DFT results

formula, space group, system, method, remark, highest zone-center phonon frequency [cm⁻¹]
AcRhH6, R-3m, -1% biaxial strain parallel to (0001), HSE06, without LO-TO splitting, 2017